Simulation summary

ZrNi₄In in F4̄3m, (111) slab by RPBE → nitrogen adsorption energy calculated with the RPBE functional -0.39 eV, oxygen adsorption energy calculated with the RPBE functional -0.36 eV, difference in energy of adsorption (N minus O) at the GGA-RPBE level -0.03 eV
YHfN2 in R-3m, (10-14) surface by RPBE → nitrogen adsorption energy calculated with the RPBE functional 0.92 eV
EuCo₅ in Pnma, (101) slab by RPBE → nitrogen adsorption energy calculated with the RPBE functional -0.68 eV
ThAs2 in P21/m, (001) surface by RPBE → nitrogen adsorption energy calculated with the RPBE functional 0.81 eV
Mn₁₃Si₂ in P1̄, (001) slab by RPBE (remark: relaxed again to a volume 9% smaller than its try's) → nitrogen adsorption energy calculated with the RPBE functional -1.01 eV
ScTi2Ru4Bi in I4/mmm by RPBE → nitrogen adsorption energy calculated with the RPBE functional -1.16 eV
Ti₂Mo₂N₃ in Cmmm, (201) slab by RPBE → nitrogen adsorption energy calculated with the RPBE functional -1.63 eV
VMnP in P4/nmm, (001) surface by RPBE → nitrogen adsorption energy calculated with the RPBE functional 0.39 eV
LaNi2Zn3 in P6/mmm by RPBE (remark: −0.16 eV and −0.70 eV on other faces) → nitrogen adsorption energy calculated with the RPBE functional -0.64 eV
La2ScTiGe2 in Immm, (001) surface by RPBE → nitrogen adsorption energy calculated with the RPBE functional -0.51 eV
Cr₅C₄ in I4/m, (001) slab, slab: large by RPBE → nitrogen adsorption energy calculated with the RPBE functional -0.16 eV, oxygen adsorption energy calculated with the RPBE functional 0.15 eV, difference in energy of adsorption (N minus O) at the GGA-RPBE level -0.31 eV
Pr4Bi2O in I4/mmm, (112) surface by RPBE → nitrogen adsorption energy calculated with the RPBE functional -1.68 eV
Sr₂Ca₂YbC₃P₂ in Pnma by RPBE → nitrogen adsorption energy calculated with the RPBE functional 0.39 eV
YSn₃ in Amm2, (001) slab by RPBE → nitrogen adsorption energy calculated with the RPBE functional -0.04 eV
La₅In₃O in I4/mcm, (112) slab by RPBE → nitrogen adsorption energy calculated with the RPBE functional -2.15 eV
La₄SiTe₃ in Pm3̄m, (100) slab by RPBE → nitrogen adsorption energy calculated with the RPBE functional -0.91 eV
Ru₂MnSn in Fm3̄m, (110) slab by RPBE → nitrogen adsorption energy calculated with the RPBE functional -0.69 eV, oxygen adsorption energy calculated with the RPBE functional -0.23 eV, difference in energy of adsorption (N minus O) at the GGA-RPBE level -0.47 eV
Th₂GeSi₃ in Imm2, (001) slab by RPBE → nitrogen adsorption energy calculated with the RPBE functional -0.42 eV
La₂SeS₂ in Pnma, (100) slab by RPBE → nitrogen adsorption energy calculated with the RPBE functional 1.98 eV
A15 Mo₃Sn in Pm3̄n, (110) slab, slab: large by RPBE → nitrogen adsorption energy calculated with the RPBE functional -1.12 eV, oxygen adsorption energy calculated with the RPBE functional -1.00 eV, difference in energy of adsorption (N minus O) at the GGA-RPBE level -0.12 eV
Y₄GaTe₃ in P4₁22, (110) slab by RPBE → nitrogen adsorption energy calculated with the RPBE functional -1.09 eV
Mn₂Fe₇Si₃ in P2₁/m, (101) slab by RPBE → nitrogen adsorption energy calculated with the RPBE functional -0.89 eV
Heusler Rh2MnSn in Fm-3m, (110) surface by RPBE → nitrogen adsorption energy calculated with the RPBE functional 0.31 eV, oxygen adsorption energy calculated with the RPBE functional 0.54 eV, difference in energy of adsorption (N minus O) at the GGA-RPBE level -0.23 eV
LaCo2B2 in I4/mmm, (001) surface by RPBE → nitrogen adsorption energy calculated with the RPBE functional -1.32 eV